Computed values

[r2SCAN meta-GGA] Sn4CuCo(101) surface (P4/mmm), 10.8 Å film (remark: doubtful: the cells may be in different spin or electronic states, so their differences needn't come from the stated change): electron work function = 4.41 eV
[r2SCAN meta-GGA] CrZr2N3(001) surface (Immm), 9.3 Å film: electron work function = 3.30 eV
[HSE06 hybrid DFT] Nb2W3Mo4 (P-3m1), (11-20) surface, 8.9 Å film: electron work function = 4.59 eV
[DFT (PBEsol)] Cu2RuY8, (110) thin film, about 10 Å thick (on the ordered crystal's own axes), with Lu for the outermost Y: electron work function = 3.09 eV
[SG4] Mo3Ta3C4(110) surface (P4mm), 4.4 Å film: electron work function = 3.55 eV
[DFT-LDA] CoZrGe(100) surface (P4/nmm), 9.5 Å film: electron work function = 4.02 eV
[r2SCAN meta-GGA] Al4Co5Fe, (110) thin film, about 8 Å thick (remark: doubtful): electron work function = 4.89 eV
[DFT (PBEsol)] GaNiRuMn(110) surface (F-43m), 6.2 Å film: electron work function = 4.68 eV
[r2SCAN meta-GGA] AlPt5(100) surface (C2/m), 17.2 Å film: electron work function = 5.35 eV
[vdW-DF-C09] IrRuLaP2(100) surface (P4/nmm), 8.4 Å film: electron work function = 3.79 eV
[WC] lanthanum diantimonide(010) surface (P21/c), 14.5 Å film: electron work function = 3.54 eV
[HSE06 hybrid DFT] ruthenium trioxide(11-20) surface (P6322), 9.4 Å film: electron work function = 7.01 eV
[HSE06 hybrid DFT] Co2PtNi3Al6, (100) film, about 12 Å thick ({102} on the underlying tetragonal axes), with Ir for the outermost Co (remark: doubtful): electron work function = 4.91 eV
[HSE06 hybrid DFT] LaLiGe2(001) surface (Pnma), 21.5 Å film (remark: doubtful: this k-mesh is coarse for a metal): electron work function = 3.50 eV
[HSE06 hybrid DFT] AlZn2Ba(11-20) surface (R-3m), 8.8 Å film: electron work function = 3.19 eV
[BLYP] Al5Cu2Co2Ir(010) surface (C2/m), 6.0 Å film: electron work function = 4.04 eV
[LDA+U] Ge2AlTaO6, substitutional Cu impurity at the Ge site (Cu_Ge) in a sheet, 1 in 6: electron work function = 6.05 eV
[r2SCAN+SOC] SnAuPdSb(11-20) surface (P3m1), 8.4 Å film: electron work function = 4.67 eV
[DFT-LDA] Al2Ti(100) surface (Pmmn), 7.7 Å film: electron work function = 3.92 eV
[r2SCAN+SOC] In3Rh2La3(10-10) surface (P-62m), 19.8 Å film: electron work function = 2.54 eV
[TM] L12 Pt3In (Pm-3m), (111) surface, 11.5 Å film: electron work function = 4.89 eV
[r2SCAN+SOC] InPd2SrSi(100) surface (P4/nmm), 4.3 Å film (remark: doubtful): electron work function = 3.33 eV
[N12] Sc2Y3(001) surface (C2/c), 12.4 Å film: electron work function = 2.89 eV
[DFT (PBEsol)] Ni2HfTe3(001) surface (C2/m), 14.2 Å film: electron work function = 4.63 eV
[vdW-DF-cx] In2Ir3V(101) surface (P4/mmm), 8.4 Å film: electron work function = 4.03 eV
[DFT (PBEsol)] Sn2InNi8(001) surface (Immm), 10.9 Å film: electron work function = 4.70 eV
[DFT-LDA] Al2Rh2Ca(100) surface (P4/nmm), 8.5 Å film: electron work function = 3.84 eV
[r2SCAN meta-GGA] RhLaGeO(101) surface (P4/nmm), 11.1 Å film: electron work function = 2.62 eV
[r2SCAN meta-GGA] ZnSr2O2I2, substitutional Cl impurity at the O site (Cl_O) in a sheet, 1 in 8 (remark: doubtful): electron work function = 3.06 eV
[DFT (PBEsol)] MgZrZn2 (Fm-3m), (110) surface, 6.9 Å film: electron work function = 4.47 eV
[r2SCAN meta-GGA] Mo3Ti2S10 (Cm), isolated sheet, 2 layers: electron work function = 6.21 eV
[DFT-LDA] C14 TiCr2 (P63/mmc), (10-10) surface, 12.5 Å film: electron work function = 3.85 eV